{"compound": "ordered Sn0.5Ge0.5C5", "space_group": "P3m1, #156", "method": "DFT (r2SCAN)", "average DOS within approximately ±0.4 eV of the Fermi level [states/eV per atom]": 0.128}
{"compound": "Cr4Al11", "space_group": "P-1", "system": "+1.2% uniaxial strain along [100]", "method": "DFT (r2SCAN)", "average DOS within approximately ±0.4 eV of the Fermi level [states/eV per atom]": 0.370, "spin polarisation in the vicinity of the Fermi level [%]": -48.27, "maximum local spin moment [μ_B]": 2.122}
{"compound": "Pt5Al6", "space_group": "Immm", "method": "SCAN", "remark": "doubtful: the average over energy may be far from the value at the Fermi level itself, and can even change the other way", "average DOS within approximately ±0.4 eV of the Fermi level [states/eV per atom]": 0.293}
{"compound": "C1 Co1 Sc1", "space_group": "P42/mmc, #131", "system": "spins ferromagnetic", "method": "r²SCAN-L", "average DOS within approximately ±0.4 eV of the Fermi level [states/eV per atom]": 0.554, "spin polarisation in the vicinity of the Fermi level [%]": -17.65}
{"compound": "I1 O6 Pt1 Rb1", "space_group": "P-31m, #162", "method": "DFT (r2SCAN)", "average DOS within approximately ±0.4 eV of the Fermi level [states/eV per atom]": 0.443}
{"compound": "C18H10Cl2Sb2O4", "space_group": "P21/c, #14", "method": "r²SCAN+D3(BJ)", "average DOS within approximately ±0.4 eV of the Fermi level [states/eV per atom]": 0.056}
{"compound": "LaCuSe3", "space_group": "R-3c", "method": "LAK", "average DOS within approximately ±0.4 eV of the Fermi level [states/eV per atom]": 0.369}
{"compound": "Al3 Fe1 Zr2", "space_group": "R-3m, #166", "system": "spins up-up-down-down", "method": "DFT (r2SCAN)", "average DOS within approximately ±0.4 eV of the Fermi level [states/eV per atom]": 0.765, "maximum local spin moment [μ_B]": 2.610}
{"compound": "Hf9 Nb1 O3 Ta2", "space_group": "P-3m1, #164", "method": "DFT (r2SCAN)", "average DOS within approximately ±0.4 eV of the Fermi level [states/eV per atom]": 0.540}
{"compound": "orthorhombic lanthanum copper oxide", "system": "-1.5% biaxial strain in the (001) plane", "method": "DFT (r2SCAN)", "average DOS within approximately ±0.4 eV of the Fermi level [states/eV per atom]": 0.147, "E_strained − E_unstrained [meV atom⁻¹]": 4.740, "average in-plane stress (tensile positive) [GPa]": -3.528}
{"compound": "C2 N5 Ti7", "space_group": "C2/m, #12", "system": "at 4 GPa", "method": "DFT-PBEsol", "average DOS within approximately ±0.4 eV of the Fermi level [states/eV per atom]": 0.359}
{"compound": "Co1 Ge1 Mo1", "space_group": "Pnma, #62", "method": "N12", "average DOS within approximately ±0.4 eV of the Fermi level [states/eV per atom]": 0.938}
{"compound": "Ca2 Cu6 P5", "space_group": "I4/mmm, #139", "system": "-0.8% biaxial strain in the (001) plane", "method": "optB88-vdW", "average DOS within approximately ±0.4 eV of the Fermi level [states/eV per atom]": 0.205}
{"compound": "B4 Ni1 Pd7", "space_group": "Cm, #8", "system": "-2.4% uniaxial strain along [001]", "method": "DFT (r2SCAN)", "average DOS within approximately ±0.4 eV of the Fermi level [states/eV per atom]": 0.276, "E_strained − E_unstrained [meV atom⁻¹]": 4.801, "σ (uniaxial, tension positive) [GPa]": -5.256}
{"compound": "4Hc-TaSe2", "space_group": "P63mc", "system": "+1% biaxial strain in the (0001) plane", "method": "rev-vdW-DF2", "average DOS within approximately ±0.4 eV of the Fermi level [states/eV per atom]": 0.686, "E_strained − E_unstrained [meV atom⁻¹]": 2.778, "average in-plane stress (tensile positive) [GPa]": 1.938}
{"compound": "Al1 Ca1 Ir1 Ti1", "space_group": "P4222, #93", "method": "DFT-PBEsol", "remark": "doubtful", "average DOS within approximately ±0.4 eV of the Fermi level [states/eV per atom]": 0.488}
{"compound": "Ag2 Ni6 Pb11 Sn1", "space_group": "Pm, #6", "method": "DFT-PBEsol", "average DOS within approximately ±0.4 eV of the Fermi level [states/eV per atom]": 0.500}
{"compound": "Nb1 S8 Sn2 Zr1", "space_group": "Pm, #6", "method": "vdW-DF", "average DOS within approximately ±0.4 eV of the Fermi level [states/eV per atom]": 0.222}
{"compound": "ordered Ti0.75Zr0.25S0.75Se1.25", "space_group": "Cm, #8", "system": "at 8 GPa", "method": "DFT (r2SCAN)", "remark": "doubtful: the average over energy may be far from the value at the Fermi level itself, and can even change the other way", "average DOS within approximately ±0.4 eV of the Fermi level [states/eV per atom]": 0.241}
{"compound": "ordered Hf0.5Ti0.5Rh3In2", "space_group": "Amm2, #38", "system": "-2% biaxial strain in the (001) plane", "method": "DFT-PBEsol", "average DOS within approximately ±0.4 eV of the Fermi level [states/eV per atom]": 0.506, "E_strained − E_unstrained [meV atom⁻¹]": 10.72, "average in-plane stress (tensile positive) [GPa]": -5.454}
{"compound": "Pb1 Pt6 Ta1", "space_group": "Amm2, #38", "system": "+0.5% biaxial strain in the (100) plane", "method": "DFT (r2SCAN)", "average DOS within approximately ±0.4 eV of the Fermi level [states/eV per atom]": 0.494, "E_strained − E_unstrained [meV atom⁻¹]": 0.542, "average in-plane stress (tensile positive) [GPa]": 1.078}
{"compound": "In2PAs", "space_group": "P-3m1", "method": "PBEsol+D3(BJ)", "average DOS within approximately ±0.4 eV of the Fermi level [states/eV per atom]": 0.399}
{"compound": "Cr1 Hf2 N6 Nb3", "space_group": "P3m1, #156", "method": "OFR2", "average DOS within approximately ±0.4 eV of the Fermi level [states/eV per atom]": 0.395, "spin polarisation in the vicinity of the Fermi level [%]": -4.89, "maximum local spin moment [μ_B]": 2.276}
{"compound": "Mn4Pt2Pd2CoNi3", "space_group": "I4mm", "method": "DFT (LDA)", "average DOS within approximately ±0.4 eV of the Fermi level [states/eV per atom]": 1.279, "spin polarisation in the vicinity of the Fermi level [%]": -3.61, "maximum local spin moment [μ_B]": 3.412}